At the r2SCAN-D4//ωB97X-D3(BJ) level, the electron-attachment-induced fragmentation of vapor-phase BFI₂ into BI₂⁻ and neutral F (remark: not checked against measurements) shows a thermodynamic energy threshold E_thr at 0 K of 5.06 eV.
According to LAK on r2SCAN geometries, a Ga atom (neighbours O at 1.89, 1.89, 1.90, 1.95 and 2.14 Å; nearest metal Ga at 2.87 Å; 4.27 Å from the defect) at an O vacancy holding one H (charge 0; as H on metal; the missing O was bonded to 3 Ga; nearest metals Ga at 1.6 Å, Ga at 1.8 Å, Ga at 2.0 Å, Ga at 3.2 Å and Ga at 3.4 Å) in am-Ga₂O₃ (remark: not checked against measurements; a learned potential made the glass; the isotropic part lacks core polarization; this form is never the stable one in HSE06) has a ⁶⁹Ga Fermi-contact hyperfine constant of 78.6 MHz, a ⁶⁹Ga principal HFCC (smallest in magnitude) of 75.6 MHz, a gallium-69 principal hyperfine parameter A of intermediate magnitude of 75.9 MHz and a ⁶⁹Ga hyperfine tensor eigenvalue of greatest magnitude of 84.3 MHz.
According to HSE06 (partly with r2SCAN force constants) + T-matrix and Boltzmann transport, Be replacing Ga in ZnInGaO₄ (indium gallium zinc oxide) (space group R3m) (ordered structure, charge state -1, phonon-carrier scattering neglected, defect concentration 1×10²⁰ cm⁻³, directionally averaged) (remark: the same calculation in r2SCAN missed its lab check on dopants that give free carriers; the defect's scattering is probably a little low; the real, disordered material conducts heat much less well) has a phonon thermal conductivity at 300 K with defect-induced force-constant changes but no mass difference of 21.7 W/m·K.
At the a collision-limit estimate on CCSD(T)//PBE0-D3(BJ) level, the gas-phase reaction [GeI2]2 → 2 GeI2 (remark: not checked against measurements) shows a common logarithm of an upper bound on the high-pressure-limit rate constant in s⁻¹ at 200 °C of 8.9, a common logarithm of an upper bound on the high-pressure-limit rate constant in s⁻¹ at 300 °C of 10.7 and a common logarithm of an upper bound on the high-pressure-limit rate constant in s⁻¹ at 400 °C of 12.0.
According to LDA, a 3-layer stack of MoSi2N4 in AbBcBbA CaAbAaC AcCbCcA stacking (atomic planes listed from the bottom, A/B/C for anions and a/b/c for cations) (remark: not checked against measurements) has an E_v vs. top-surface vacuum level of -5.492 eV and a CBM vs. vacuum (top surface) of -3.949 eV.
According to r2SCAN+rVV10, a Pt interstitial defect in rhombohedral germanium telluride has a shortest Pt–Ge bond length, q = 0 of 2.46 angstrom.
According to ωB97M-V/SMD//B3LYP-D4, the third transition state in the aqueous cleavage of the Si-N bond of Si(NH2)3-NH2 (a cluster model of silicon nitride) by HF2⁻ with NH4⁺ (3 further explicit waters, etchant at 1 mol/L, its parts already together, associative path; at this point: Si-N breaks) has a Si-N Wiberg bond order (bond to the leaving group) of 0.06, a q_IAO(central Si) of 1.89 e and an IAO charge q(N) of the leaving atom of -0.88 e.
According to rev-vdW-DF2, Ni/Si-terminated NiSi(111) with O at the transition state for inward diffusion (axes b < a < c, the most weakly bound atom of an adsorbed layer of 10.4 O atoms/nm² (8 per cell), with the others left on the surface, between its most stable site on the surface and that up to 2.15 Å deep) (remark: the layer reconstructs the surface, and other reconstructions may be lower; the saddle leads to a state with another adatom moved) has a largest shift in a host atom's position caused by all oxygen atoms in the cell of 1.89 angstrom and a substrate deformation energy per supercell caused by all its O atoms of 6.15 eV.
According to ωB97M-V/C-PCM//B3LYP-D4, NH₃-promoted aqueous Ge-Ge hydrolysis in germanium modeled as the Ge(GeH₃)(OH)₂-GeH₃ cluster (plus 3 explicit H2O, etchant conc. 1 M, proceeding associatively) (remark: this method missed its lab check; the change with temperature is unreliable; ωB97M-V's barriers for Ge and SiGe are far above those from measured etch rates) has a log10 of the per-bond transition state theory rate in s⁻¹ at 80 °C in 1 M etchant of -3.4.
At the B2GP-PLYP-D3(BJ)//ωB97X-D3(BJ) level, the electron-attachment-induced fragmentation of vapor-phase PH₂(CF₃) into PH(CF₃)⁻ and neutral H (remark: not checked against measurements) shows a thermodynamic energy threshold E_thr at 0 K of 1.43 eV.
At the B2GP-PLYP-D3(BJ)//ωB97X-D3(BJ) level, the gas-phase dissociative ionization e⁻ + Ir(MeCp)(C4H6) → Ir(C4H6) + MeCp⁺ + 2 e⁻ (ligand: butadiene) (remark: not checked against measurements; a ground state's spin is unsure) shows a thermodynamic energy threshold E_thr at 0 K of 13.63 eV.
According to RPBE, AlN (space group P63mc) (wurtzite structure, in uniaxial strain normal to (0001), lateral lattice held) has a tensile Cauchy stress σ at a strain of 16.5% of 33.5 GPa and a tensile Cauchy stress σ at a strain of 18% of 30.7 GPa.
At the DD-PBE0 on r2SCAN geometries level, an interstitial Zn atom in amorphous hydrogenated silicon carbonitride, a-SiCN:H, containing 21 at.% H (q = 0, mean over supercells) (remark: not checked against measurements; the glass is a bond-switching model; the guest binds to a flaw of the glass in some cells; may be too low, as a lower state was found; an electronic state is unsure; a lower path may be missing) shows an E_m for migration 10 Å away from the lowest-energy site of 3.24 eV.
According to HSE06 ΔSCF on r2SCAN+rVV10 geometries, a C atom (in C3H8ClOSi; bonded to 2 H, C and Si) of the adsorbed product of the step O-Si(nPr)Cl2* + H2O → O-Si(nPr)Cl(OH)* + HCl (earlier: Si(nPr)Cl3 binds at O-H and loses Cl as HCl) on amorphous SiO₂ surface at a coverage of 4.1 OH per nm² (surface concentration Γ = 0.69 nm⁻²) (remark: not checked against measurements; one small patch, and a learned potential made the glass; the surface is metastable, as it has a lower form; the product may have lower forms) has a core-level C 1s binding-energy shift (relative to C bonded to 2 H, C and Si in gaseous Si(nPr)Cl3) of -0.62 eV.
At the RPBE on rescaled rev-vdW-DF2 geometries level, a single boron atom substituted into the molybdenum lattice 4.4 Å beneath the (110) face (remark: the same calculation in rev-vdW-DF2 missed its lab check on pure metals) shows a B-on-Mo defect formation energy E_f (chemical potentials: gas-phase BH₃ − 3/2 H₂ for B, elemental solid for Mo) of 1.05 eV.
At the HSE06 on r2SCAN geometries level, an H atom (of a hydroxyl; nearest O at 0.992 and 1.68 Å; its O has Ga at 1.99 Å (which has 5 O), In at 2.23 Å (6 O)) at interstitial H (charge -1; as a hydroxyl; nearest metals Ga at 2.5 Å, In at 2.6 Å, In at 2.7 Å, Ga at 2.8 Å and In at 3.1 Å) in amorphous In-Ga-Zn oxide (In:Ga:Zn = 4:1:1) (remark: such values missed their lab check, which had only other elements; a learned potential made the glass; metals trap two of the electrons, and in HSE06 such forms are almost never as stable as charge +1; includes a lasting rearrangement of the glass) shows a ²H QCC (C_Q) of 0.208 MHz and a quadrupolar asymmetry of 0.03.
According to PBE0-D3(BJ)/SMD//B3LYP-D4, Ge–O bond cleavage in GeH₂(GeH₃)–OH (germanium cluster model) by H₃PO₄ in aqueous solution (plus 3 explicit H2O, etchant conc. 1 M, proceeding associatively) (remark: this method missed its lab check) has a G(reactant complex) − G(separated reactants) at 25 °C of 13.8 kJ mol⁻¹, a Gibbs free energy difference ΔG at 25 °C of transition state 1 (Ge-O formation accompanied by H transfer) with respect to the sum of the isolated reactants of 46.3 kJ mol⁻¹, a Gibbs free energy of the intermediate (adduct) relative to the separated reactants at 25 °C of 13.0 kJ mol⁻¹ and a relative Gibbs energy of the post-reaction complex (25 °C, separated reactants as zero) of -5.6 kJ mol⁻¹.
According to ωB97M-V//ωB97X-D3(BJ), MoOF₄ + SiH₂Cl₂ → MoOClF₃ + SiH₂ClF (gas-phase ligand exchange) (remark: not checked against measurements) has a heat of reaction ΔH at 298 K of -22.4 kJ mol⁻¹, a ΔG_rxn (100 °C, 1 bar) of -28.4 kJ mol⁻¹, a ΔG_rxn (200 °C, 1 bar) of -30.0 kJ mol⁻¹, a ΔG_rxn (300 °C, 1 bar) of -31.5 kJ mol⁻¹ and a ΔG_rxn (400 °C, 1 bar) of -33.0 kJ mol⁻¹.
At the ωB97M-V/SMD//B3LYP-D4 with no outer waters and a literature proton hydration energy level, the acid–base equilibrium [Sc(OH)(H₂O)₅]²⁺ ⇌ H⁺ + [Sc(OH)₂(H₂O)₄]⁺ in aqueous medium (remark: this method missed its lab check; the method's mean absolute error on like measurements is 4.1 log units; a structure keeps a stray imaginary mode) shows a pKa (25 °C) of 2.6 and a standard free energy of reaction (ΔG°_r, 25 °C) of 15.0 kJ mol⁻¹.
According to HSE06-D3//r2SCAN+rVV10, AsH₃ adsorbed at the a-Si₃N₄ surface with 4.3 nm⁻² NH₂ and 4.3 nm⁻² NH (molecularly adsorbed at 0.86 per nm²) (remark: not checked against measurements; one small patch, and a learned potential made the glass; the surface is metastable, as it has a lower form) has an adsorption energy, defined as E(adsorbate/surface) − E(surface) − E(free adsorbate) of -0.49 eV.
At the r2SCAN + T-matrix and Boltzmann transport level, Sb on Ge's site in rutile GeO2 (space group P42/mnm) (charge +1, no free-carrier scattering, 1e20 defects/cm³) (remark: this method missed its lab check on dopants that give free carriers; the defect's scattering is probably a little low) shows an average inverse phonon lifetime due to defects at 1.5 THz of 0.14 ns⁻¹, an average inverse phonon lifetime due to defects at 2 THz of 0.44 ns⁻¹, an average inverse phonon lifetime due to defects at 3 THz of 2.7 ns⁻¹, an average inverse phonon lifetime due to defects at 4 THz of 27 ns⁻¹, an average inverse phonon lifetime due to defects at 6 THz of 29 ns⁻¹ and an average inverse phonon lifetime due to defects at 8 THz of 24 ns⁻¹.
According to B2GP-PLYP-D3(BJ)//ωB97X-D3(BJ), gas-phase formation of the bare Co⁺ ion via e⁻ + Co(O₂CH) → Co⁺ + O₂CH + 2e⁻ (remark: not checked against measurements; spin-contaminated; an electronic state is unsure) has a thermodynamic energy threshold E_thr at 0 K of 10.94 eV.
According to HISS, a substitutional Au impurity next to a F interstitial defect in Si (silicon) (total spin moment of 1 μB in the +1 charge state and 2 μB in the 0 charge state) (remark: it has rearranged away from the named sites; the spin is unsure; such values missed their lab check) has a vertical emission energy for radiative capture of an electron by the defect in charge state +1 of 0.82 eV, a vertical absorption energy for exciting an electron from the defect at charge 0 to the conduction band of 1.06 eV, a vertical PL energy, valence band hole captured by the defect at q = 0 of 0.37 eV and a vertical photoionization energy for hole emission from charge state +1 of 0.61 eV.
According to HSE06, Cl_O in the Mo(110)/a-SiO₂/Mo(110) stack with 1.8 excess O per nm² (distance to the outermost electrode plane 2.0 Å, interface 1, neighbours: 2 Mo, 1 Si, sheet density 8.9×10¹³ cm⁻²) (remark: one site in one model; the defect moves or rebonds away from this site; includes another atom's leaving its site; includes a wider rearrangement of the stack; not checked against measurements) has a defect formation energy, E_F set by the metal electrode, μ from the total energies of the Cl₂ and O₂ molecules of 1.73 eV.
According to HSE06, Fe replacing Hf in baddeleyite-type hafnium oxide (total spin moment of 5 μB in the -1 charge state and 4 μB in the -2 charge state) (remark: such values missed their lab check) has a reorganization energy in charge state -1, from the optimized geometry of charge state -2 of 0.94 eV, a S_HR in charge state -1, from the geometry of charge state -2 of 17, a 1D effective phonon energy ħΩ, charge -1, -1/-2 CCD of 49 meV, a reorganization energy in charge state -2, from the optimized geometry of charge state -1 of 0.94 eV, a S_HR in charge state -2, from the geometry of charge state -1 of 17 and a 1D effective phonon energy ħΩ, charge -2, -1/-2 CCD of 47 meV.
At the r2SCAN + dilute-defect thermodynamics level, Y_Al antisite paired with an Al interstitial in Al₂Y (space group Fd3̄m) (lowest-energy configuration found) (remark: not checked against measurements) shows an E_f^eff (300 °C, stoichiometric) of 5.09 eV, an effective defect formation energy E_f,eff from the local Arrhenius slope of concentration at 300 °C, off-stoichiometric with 0.2 at.% excess Al of 6.27 eV and an effective defect formation energy E_f,eff from the local Arrhenius slope of concentration at 300 °C, off-stoichiometric with 0.2 at.% excess Y of 3.68 eV.
According to r2SCAN+rVV10//rev-vdW-DF2, an adlayer of CH on Al-terminated Al3Ti(110) (1.4 nm² cell) (remark: not checked against measurements; the surface itself rearranges) has a mean formation energy per adsorbate at 8.6 per nm², against CH₄(g) and H₂(g) of 1.61 eV.
At the HSE06 level, In-La co-doped wurtzite AlN with 12.5% In and 12.5% La on the cation sites (zero external stress, random alloy modelled by one Al₃₆In₆La₆N₄₈ SQS) (remark: this method missed its lab check) shows a calculated electronic band gap (counting any defect levels) of 3.34 eV.
According to HSE06 ΔSCF, a Si atom (bonded to 4 N at 1.69 to 1.81 Å; 2.9 Å from the defect's centre; 3.2 Å into the amorphous Si3N4 from the interface at the N face (000-1) of GaN) at an N vacancy (charge +1; 5.5 Å into the amorphous Si3N4 from the interface at the Ga face (0001) of GaN) in a stack of GaN with Si₃N₄ films on its polar faces (remark: atoms' shifts narrowly missed their lab check; one small model of the interface; the frozen core made Si's shifts 12% too large in test molecules) has a Si 2p core-electron binding energy shift (ΔCEBE), zeroed at the interior average of the amorphous Si₃N₄ film without the defect of 0.92 eV.
At the r²SCAN level, an O atom (bonded to 2 In and 2 Zn; to 2 In and 1 Zn without the defect; 3.38 Å from the defect) at an O vacancy (charge +2; the missing O was bonded to 2 In, 1 Ga and 1 Zn; nearest metals In at 2.0 Å, Zn at 2.3 Å, Ga at 2.3 Å, In at 2.7 Å and In at 3.4 Å) in a-In–Ga–Zn–O with cation ratio In:Ga:Zn = 4:2:3 (remark: not checked against measurements; a learned potential made the glass; the structure isn't a minimum in HSE06; without the cell's charged background, about 0.2 eV higher per unit of positive charge; with the core hole its sign may differ) shows an initial-state O 1s core-level shift (CLS) from the mean O binding energy in the defect-free film of 0.15 eV and an initial-state chemical shift of the O 1s XPS binding energy from the same atom's defect-free value of 0.34 eV.
At the r2SCAN+rVV10 level, a free-standing θ-Al₂O₃(100) slab (C2/m) with 6 cation layers (Miller indices referred to a 11.8 × 2.9 × 5.6 Å cell, 2×1 surface cell, 3 HF adsorbed per 33 Å² cell on each surface) (remark: not checked against measurements) shows a cation layer 1–2 spacing (surface layer = 1, avg. of both sides) of 2.846 angstrom, a cation layer 2–3 spacing (surface layer = 1, avg. of both sides) of 2.878 angstrom and a cation layer 3–4 spacing (surface layer = 1, avg. of both sides) of 2.843 angstrom.
At the r²SCAN level, a Hf monovacancy in zircon-type hafnium silicate (total spin moment of 1 μB in the -1 charge state and 0 μB in the -2 charge state) (remark: one charge is never the lowest (negative U); such values missed their lab check) shows a 1D effective phonon energy ħΩ, charge -1, -1/-2 CCD of 28 meV, a reorganization energy in charge state -2, from the optimized geometry of charge state -1 of 0.86 eV, a S_HR in charge state -2, from the geometry of charge state -1 of 18, a 1D effective phonon energy ħΩ, charge -2, -1/-2 CCD of 38 meV and a luminescence band width at 0 K for capture of an electron by the defect with charge -1 of 0.54 eV.